Simulation summary

formula  case  theory  remark  stable charge q for E_V ≤ E_F ≤ E_C of Si [e]
SiO2 on (001) silicon (model 3)  Si dangling bond (backed by three Si, a model of the Pb1 centre) with added F near the interface, 1.1 Å from interface 1 on the Si side  HISS  one site in one model; shallow levels aren't counted; a lower structure may be missing  0.00